Calculated properties

crystal, symmetry, case, theory, remark, phonon thermal conductivity kph at 300 K for a Casimir length of 20 nm [W/m·K], phonon thermal conductivity kph at 300 K for a Casimir length of 100 nm [W/m·K], phonon thermal conductivity kph at 300 K for a Casimir length of 1000 nm [W/m·K]
3C-silicon carbide, F-43m, "lanthanum on the carbon site (La(C)), q = +3, La relaxed off-site, no electron–phonon scattering, defect density 1e20 cm⁻³", PBEsol (partly with r2SCAN force constants) + T-matrix and Boltzmann transport, "the same calculation in r2SCAN missed its lab check on dopants that give free carriers; the defect's scattering is probably a little low; may not be converged in the phonon mesh; from a small supercell, whose images affect the defect strongly", 23.7, 42.6, 59.2